CsCl-type VRu by HSE06 -> average DOS within approximately ±0.4 eV of the Fermi level 1.179 states/eV per atom